Calculated properties

formula  symmetry  theory  remark  ΔH_mix relative to HfRu (Pm3̄m) and AlRu (Pm3̄m) [meV per atom]
trigonal Hf₂AlRu₃  P3̄m1, trigonal  DFT-PBE  doubtful: it includes the strain energy of another functional's geometry  -23.13